Simulation summary

When Te substituting for Se (4-fold site) in CuBiSe2 (space group Pnma) (1 in 16) is calculated with HSE06, the computed max. energy gap near EF is 1.001 eV and the computed energy of the lowest unoccupied state relative to the highest occupied state is 1.001 eV.

We ran HSE06 on the neutral point defect Se(Pb) (next to 4 S and 2 Te) in Pb₈S₅SeTe₂ (space group P2/m) (32-atom supercell) and found that its computed max. energy gap near EF is 0.964 eV and its computed energy of the lowest unoccupied state relative to the highest occupied state is 0.964 eV.